With r²SCAN+rVV10, we obtain for GdRbS3Zn in Cmcm a rubidium 4p occupation number per atom of 6.0, an occupied Rb 4p band centre relative to the VBM of -9.93 eV, a gadolinium 5d occupation number per atom of 1.9, a gadolinium 4f occupation number per atom of 7.1, an occupied Gd 4f band centre relative to the VBM of -3.77 eV and a zinc 3d occupation number per atom of 10.
With r²SCAN, we obtain for Co3FeTi4 in P4/mmm a site-resolved magnetic moment (Ti) of -0.42 μ_B and a site-resolved magnetic moment (Fe) of 1.49 μ_B.
With HSE, we obtain for AsBa4OSb in I4mm a theoretical direct gap Eg^dir of 1.20 eV, a theoretical band gap with SOC of 1.04 eV and a theoretical Eg^dir (with SOC) of 1.04 eV.
With r²SCAN, we obtain for Sc2HfZr6 in C2/m a scandium 3d occupation number per atom of 1.8, a band center ε_3d − EF of occupied Sc states of -1.13 eV, a hafnium 5d occupation number per atom of 3.0, a band center ε_5d − EF of occupied Hf states of -1.30 eV, a zirconium 4d occupation number per atom of 3.1 and a band center ε_4d − EF of occupied Zr states of -1.34 eV.
With r²SCAN, we obtain for Mg5Pt4Ag in P4/mmm an atomic volume of 16 Å³ per atom.
With r²SCAN, we obtain for LaPtCu2 in R3m a lanthanum 5d occupation number per atom of 2.2, a band center ε_5d − EF of occupied La states of -2.65 eV, a lanthanum 4f occupation number per atom of 0.2, a band center ε_4f − EF of occupied La states of -2.36 eV, a platinum 5d occupation number per atom of 9.1 and a band center ε_5d − EF of occupied Pt states of -3.41 eV.
Calculations on Al4Sr3Zn in Pmmn with r²SCAN yield an imaginary part of the interband dielectric function at 0.5 eV of 13, an imaginary part of the interband dielectric function at 0.75 eV of 20, an imaginary part of the interband dielectric function at 1 eV of 21, an imaginary part of the interband dielectric function at 1.25 eV of 26, an imaginary part of the interband dielectric function at 1.5 eV of 25 and an imaginary part of the interband dielectric function at 2 eV of 23.
Calculations on Rh7Si6Y4 in Im-3m with r²SCAN yield a wavelength of the dip in reflectivity of 430 nm and a reflectance at the dip of 43 %.
With r²SCAN, we obtain for MnSc2Si2 in C2/m an atomic volume of 17 Å³ per atom.
Calculations on NTaTi in P3m1 with r²SCAN yield a shear modulus of elasticity of 133 GPa, a modulus of elasticity of 339 GPa, a Poisson's ratio (μ) of 0.27, a ρ of 10.5 g/cm³, a hydrostatic bulk modulus of 249 GPa and an elastic anisotropy (universal index) of 0.67.
Calculations on hexagonal Ni2Si with r²SCAN yield a formation energy of -0.5 eV atom⁻¹. As measured, Ni2Si (anti-PbCl2 type, low-temperature form, Pnma) has a formation enthalpy of -132 kJ/mol (298 K).
With r²SCAN, we obtain for CaF6Mg2 in C2/m a modulus of the magnesium nuclear quadrupole coupling e²Qq/h of 2.91 MHz and a frequency of the uppermost Mg NQR line of 0.823 MHz.